Calculated properties

According to TASK, a Si dangling bond (backed by three C) with P in place of the Si near the interface of SiO2 on the polar faces of 4H-SiC (model 3) (4H-SiC(0001) Si-face/SiO2, interface no. 1, 0.7 Å on the semiconductor side) (remark: one site in one model; one charge is only metastable; the same calculation in HSE06 missed its lab check) has a transition level above valence band of 4H-SiC (+2/+1) of -0.38 eV.